Calculated properties

compound; space group; case; method; average volume per atom [Å3/atom]
trigonal Ga2PAs; P3m1; -; PBE; 23
trigonal TiNbAlC (titanium niobium aluminum carbide); P-3m1; -1.5% strain applied along the [0001] axis; r2SCAN; 14